DFT results

| formula | symmetry | method | shortest Pd–Sn bond length [angstrom] | NN Sn–Sn separation [angstrom] | shortest La–Pd bond length [angstrom] | shortest La–Sn bond length [angstrom] |
|---|---|---|---|---|---|---|
| orthorhombic Sn3PdLa2 | Pmm2 | r2SCAN meta-GGA | 2.61 | 2.81 | 3.30 | 3.33 |